ordered Cd0.2Zn0.8Se0.6Te0.4 in Cm
functional: HISS
calculated direct gap Eg,dir: 2.088 eV

Cl1 Pr1 Se1 in P4/nmm
functional: r2SCAN
hole effective mass mh* harmonically averaged over directions: 0.570 m_0
G_VRH: 23.98 GPa
Young's modulus (Voigt–Reuss–Hill average): 64.19 GPa
second-order elastic constant C11: 89.62 GPa
second-order elastic constant C12: 51.38 GPa
second-order elastic constant C13: 46.70 GPa

Pb1 Te1 in P6_3/mmc, uniaxial [0001] strain of +2%, laterally clamped
functional: TASK
strong-absorption onset (α = 10 μm⁻¹): 2.316 eV
power reflection coefficient at 589 nm: 42.55 %
index of refraction at 589 nm: 4.751
extinction coefficient at 589 nm: 0.080
index of refraction at 193 nm: 0.616
extinction coefficient at 193 nm: 2.115
measured: unstrained Pb1 Te1 (Fm-3m): refractive index 5.5 (at 10600 nm, 298 K)

YCoIn5 in P4/mmm, +1.6% uniaxial strain along [001]
functional: LDA
mean atomic volume: 21 Å³/atom